Formula & Symmetry & Case & Functional & Remark & Result \\
\hline
cubic CoSi & P2$_1$3 & Nb substituting for Co & PBEsol & not checked against measurements; it's magnetic in only some functionals & formation energy relative to that of Nb's most stable site (extreme Co-rich limit, where a native defect costs no energy) 3.41 eV; formation energy relative to that of Nb's most stable site (extreme Si-rich limit, where a native defect costs no energy) 0.00 eV; formation energy relative to that of Nb's most stable site (chemical potentials midway between their two extremes) 1.38 eV \\
tetragonal MoSi$_2$ & I4/mmm & Nb substituting for Si & RPBE & not checked against measurements & formation energy relative to that of Nb's most stable site (extreme Mo-rich limit, where a native defect costs no energy) 0.00 eV; formation energy relative to that of Nb's most stable site (extreme Si-rich limit, where a native defect costs no energy) 6.92 eV; formation energy relative to that of Nb's most stable site (chemical potentials midway between their two extremes) 2.90 eV \\
cubic AlRu & Pm$\bar{3}$m & Nb substituting for Al & RPBE & not checked against measurements & formation energy relative to that of Nb's most stable site (extreme Ru-rich limit, where a native defect costs no energy) 0.00 eV; formation energy relative to that of Nb's most stable site (extreme Al-rich limit, where a native defect costs no energy) 0.00 eV; formation energy relative to that of Nb's most stable site (chemical potentials midway between their two extremes) 0.00 eV \\
orthorhombic TiSi$_2$ & Fddd & Nb substituting for Si, with a the shortest axis and c the longest & r2SCAN & not checked against measurements & formation energy relative to that of Nb's most stable site (extreme Ti-rich limit, where a native defect costs no energy) 0.70 eV; formation energy relative to that of Nb's most stable site (extreme Si-rich limit, where a native defect costs no energy) 6.19 eV; formation energy relative to that of Nb's most stable site (chemical potentials midway between their two extremes) 3.44 eV \\
tetragonal Al$_2$Cu & I4/mcm & Nb substituting for Cu & PBEsol & not checked against measurements & formation energy relative to that of Nb's most stable site (extreme Cu-rich limit, where a native defect costs no energy) 1.95 eV; formation energy relative to that of Nb's most stable site (extreme Al-rich limit, where a native defect costs no energy) 0.62 eV; formation energy relative to that of Nb's most stable site (chemical potentials midway between their two extremes) 1.29 eV \\
CoSi2 & Fm-3m & Nb on Si's site & r2SCAN & not checked against measurements & formation energy relative to that of Nb's most stable site (extreme Co-rich limit, where a native defect costs no energy) 0.04 eV; formation energy relative to that of Nb's most stable site (extreme Si-rich limit, where a native defect costs no energy) 0.51 eV; formation energy relative to that of Nb's most stable site (chemical potentials midway between their two extremes) 0.28 eV \\